Compound; Space group; Functional; Result
Ca₂LaPt₃; Cmmm; DFT-r2SCAN; "interband ε2 (0.5 eV) 23; interband ε2 (0.75 eV) 8.6; interband ε2 (1 eV) 12; interband ε2 (1.25 eV) 24; interband ε2 (1.5 eV) 26; interband ε2 (2 eV) 19"
γ′-Fe4N; Pm-3m; DFT-r2SCAN; "interband ε2 (3 eV) 13; interband ε2 (5 eV) 6.8"
SmNiB4; I4/mmm; DFT-r2SCAN; "interband ε2 (0.5 eV) 47; interband ε2 (0.75 eV) 38; interband ε2 (1 eV) 21; interband ε2 (1.25 eV) 23; interband ε2 (1.5 eV) 22; interband ε2 (2 eV) 16"
Ag4Au5In; P4/mmm; DFT-r2SCAN; "interband ε2 (3 eV) 5.1; interband ε2 (5 eV) 4.1"
ZrNiCu4; F-43m; DFT-r2SCAN; "interband ε2 (0.5 eV) 104; interband ε2 (0.75 eV) 68; interband ε2 (1 eV) 41; interband ε2 (1.25 eV) 13; interband ε2 (1.5 eV) 20; interband ε2 (2 eV) 28"
La₂RhCu₃; Pmm2; DFT-r2SCAN; "interband ε2 (3 eV) 12; interband ε2 (5 eV) 5.1"
Y₂Rh₃CuGa₄; P4̄m2; DFT-r2SCAN; "interband ε2 (0.5 eV) 86; interband ε2 (0.75 eV) 57; interband ε2 (1 eV) 34; interband ε2 (1.25 eV) 30; interband ε2 (1.5 eV) 20; interband ε2 (2 eV) 12"
Sc₄NbRh₅; P4/mmm; DFT-r2SCAN; "interband ε2 (3 eV) 9.0; interband ε2 (5 eV) 14"
La₂Rh₄AuGe₃; P4̄m2; DFT-r2SCAN; "interband ε2 (3 eV) 13; interband ε2 (5 eV) 7.9"
InGa₆Sn; Amm2; DFT-r2SCAN; "interband ε2 (3 eV) 7.8; interband ε2 (5 eV) 1.8"
Sr₂LaAl₂O₇; I4/mmm; DFT-r2SCAN; "interband ε2 (3 eV) 0.07; interband ε2 (5 eV) 0.01"
Ba₂Ni₃Si₅; Ibam; DFT-r2SCAN; "interband ε2 (3 eV) 11; interband ε2 (5 eV) 8.6"
half-Heusler MgCuBi; -; DFT-r2SCAN; "interband ε2 (3 eV) 27; interband ε2 (5 eV) 7.3"
ZrNiRhZn; I4̄m2; DFT-r2SCAN; "interband ε2 (0.5 eV) 21; interband ε2 (0.75 eV) 33; interband ε2 (1 eV) 34; interband ε2 (1.25 eV) 27; interband ε2 (1.5 eV) 26; interband ε2 (2 eV) 19"
Zr₄InC₂Sb; P6̄m2; DFT-r2SCAN; "interband ε2 (0.5 eV) 62; interband ε2 (0.75 eV) 40; interband ε2 (1 eV) 33; interband ε2 (1.25 eV) 25; interband ε2 (1.5 eV) 21; interband ε2 (2 eV) 15"
Y₂NiRh₃; R3̄m; DFT-r2SCAN; "interband ε2 (0.5 eV) 81; interband ε2 (0.75 eV) 65; interband ε2 (1 eV) 57; interband ε2 (1.25 eV) 47; interband ε2 (1.5 eV) 36; interband ε2 (2 eV) 21"
CeMgTl; P6̄2m; DFT-r2SCAN; "interband ε2 (0.5 eV) 19; interband ε2 (0.75 eV) 32; interband ε2 (1 eV) 40; interband ε2 (1.25 eV) 37; interband ε2 (1.5 eV) 36; interband ε2 (2 eV) 26"
Ca3Ga4Ge4; Immm; DFT-r2SCAN; "interband ε2 (0.5 eV) 62; interband ε2 (0.75 eV) 44; interband ε2 (1 eV) 44; interband ε2 (1.25 eV) 38; interband ε2 (1.5 eV) 34; interband ε2 (2 eV) 28"
Ti₂TaNb; P4/mmm; DFT-r2SCAN; "interband ε2 (3 eV) 18; interband ε2 (5 eV) 15"
NbCrSi4; C2/m; DFT-r2SCAN; "interband ε2 (3 eV) 18; interband ε2 (5 eV) 27"
MgCu₄Zn₈; I4/mmm; DFT-r2SCAN; "interband ε2 (3 eV) 9.9; interband ε2 (5 eV) 4.0"
Pt₇InB₂; C222; DFT-r2SCAN; "interband ε2 (0.5 eV) 100; interband ε2 (0.75 eV) 59; interband ε2 (1 eV) 41; interband ε2 (1.25 eV) 34; interband ε2 (1.5 eV) 28; interband ε2 (2 eV) 21"
CaCoB₄; Pbam; DFT-r2SCAN; "interband ε2 (3 eV) 16; interband ε2 (5 eV) 6.3"
BaScPd; P4/nmm; DFT-r2SCAN; "interband ε2 (3 eV) 5.3; interband ε2 (5 eV) 4.9"
Sr₂PdPt₃Ga₄; P4̄m2; DFT-r2SCAN; "interband ε2 (3 eV) 6.7; interband ε2 (5 eV) 4.6"
Ti4PN2; Cmcm; DFT-r2SCAN; "interband ε2 (3 eV) 12; interband ε2 (5 eV) 9.2"
Ca₄PdGe₃; Pmm2; DFT-r2SCAN; "interband ε2 (3 eV) 8.7; interband ε2 (5 eV) 5.9"
Mg4IrAg; C2/m; DFT-r2SCAN; "interband ε2 (3 eV) 14; interband ε2 (5 eV) 3.6"
Zr₃Ir₂PdZn₃; P6̄2m; DFT-r2SCAN; "interband ε2 (0.5 eV) 115; interband ε2 (0.75 eV) 54; interband ε2 (1 eV) 43; interband ε2 (1.25 eV) 23; interband ε2 (1.5 eV) 17; interband ε2 (2 eV) 18"
Pr6Mg23C; Fm-3m; DFT-r2SCAN; "interband ε2 (3 eV) 9.2; interband ε2 (5 eV) 2.7"
Ru₅GeSi₄; P4/mmm; DFT-r2SCAN; "interband ε2 (0.5 eV) 33; interband ε2 (0.75 eV) 17; interband ε2 (1 eV) 9.8; interband ε2 (1.25 eV) 8.4; interband ε2 (1.5 eV) 9.7; interband ε2 (2 eV) 12"
BaCu2Sn2; I4/mmm; DFT-r2SCAN; "interband ε2 (3 eV) 9.3; interband ε2 (5 eV) 6.6"